DFT results

[DFT-r2SCAN] ZnAuPS₄ (#82), temperature: 300, doping: 19: conductivity effective mass m*_c for 10¹⁹ cm⁻³ p-type doping at 300 K = 1.42 m_e, N_v*K* for 10¹⁹ holes/cm³ at T = 300 K = 3.3, maximum p-type power factor along the best axis at 300 K (τ = 10 fs) = 20.2 μW/(cm K²)